DFT results

Task: estimate the mBJ result for WMoSTe3 in P3m1 (+2% uniaxial strain along [11-20]).
Answer: mh* (harmonic average over directions) 0.974 m_0

Task: estimate the PBE+D3(BJ) result for Hf3S2Se3Te in P3m1 (-1.2% biaxial strain in the (0001) plane).
Answer: mean atomic volume 23.5 Å3/atom